Calculated properties

formula & functional & remark & result \\
\hline
LaBi(100) [Fm3̄m] on Pd₄S(001) [P4̄2₁c] & r²SCAN+rVV10 & - & work of separation 2.29 J m⁻²; shortest nearest-neighbour distance across the interface 2.54 Å; Φ(LaBi) − Φ(Pd₄S) -0.96 eV \\
amorphous Al₂O₃ with a V₃Ru metal gate & r²SCAN & a learned potential made the glass; this method failed a lab check: effective work function on HfO₂ & effective work function (EWF) 3.944 eV \\